According to r²SCAN, the (201) surface of monoclinic Fe$_5$O$_7$ (#12) (terminated by half a layer of O, with FeO beneath) has a surface energy γ of 1.42 J/m².
According to r²SCAN, the (111) surface of cubic CuCr$_2$S$_4$ (#227) (terminated by half a layer of Cr, with Cu beneath) has a surface energy γ of 0.96 J/m².
At the r²SCAN level, the (100) surface of tetragonal Y$_2$MgGe$_2$ (#127) (terminated by half a layer of Mg, with Ge beneath) shows a surface energy γ of 1.26 J/m².
According to r²SCAN, the (010) surface of Ti5CN4 (Immm) (ending in Ti5CN4 over Ti5CN4) has a surface energy γ of 1.55 J/m².
At the r²SCAN level, the (010) surface of orthorhombic TiPd$_3$Al (#63) (terminated by 2 Pd, with TiAl beneath) shows a surface energy γ of 1.72 J/m².
At the r2SCAN+U+rVV10 level, the (401) surface of monoclinic FeNF$_2$ (#12) (F-terminated, with Fe beneath) shows a surface energy γ of 0.18 J/m².
According to r2SCAN+U, the (110) surface of tetragonal Cs$_3$MnF$_7$ (#127) (terminated by half a layer of Cs$_2$F$_2$, with Cs beneath) has a surface energy γ of 0.23 J/m².
According to r²SCAN, the (001) surface of PuOF (P4/nmm) (ending in F over Pu) has a surface energy γ of 0.89 J/m².
At the r2SCAN+rVV10 level, the (10-1) surface of NbS4 (C2/c) (ending in S over 2 S and S) shows a surface energy γ of 0.18 J/m².
According to r²SCAN, the (0001) surface of trigonal Rb$_2$NbF$_6$ (#164) (Rb-terminated, with 3 F beneath) has a surface energy γ of 0.20 J/m².
According to r²SCAN, the (001) surface of monoclinic La$_2$GaN$_3$ (#15) (N-terminated, with La beneath) has a surface energy γ of 1.37 J/m².
According to r²SCAN, the (100) surface of orthorhombic Cu$_3$PSe$_2$S$_2$ (#31) (terminated by half a layer of Cu, with S beneath) has a surface energy γ of 0.42 J/m².
According to r²SCAN, the (0001) surface of hexagonal perovskite Ba$_5$Ta$_4$O$_{15}$ (Ba-terminated, with 3 O beneath) has a surface energy γ of 0.69 J/m².
According to r²SCAN, the (0001) surface of D019 Co$_3$Pt (Co$_3$Pt-terminated, with Co$_3$Pt beneath) has a surface energy γ of 2.10 J/m².
According to r²SCAN, the (110) surface of cubic Ca$_6$Ag$_{16}$N (#229) (terminated by half a layer of Ag, with 4 Ag beneath) has a surface energy γ of 0.89 J/m².
According to r²SCAN, the (10$\bar{1}$1) surface of D019 MoRh$_3$ (#194) (MoRh-terminated, with 2 Rh beneath) has a surface energy γ of 2.94 J/m².